Computed values

crystal, theory, remark, relative energy of the permeation transition state (reference: isolated atom) [eV]
one Mg atom on free-standing pristine monolayer InSe, rev-vdW-DF2 on r2SCAN+rVV10 geometries, the same calculation in r2SCAN+rVV10 missed its lab check; may not be converged, 0.81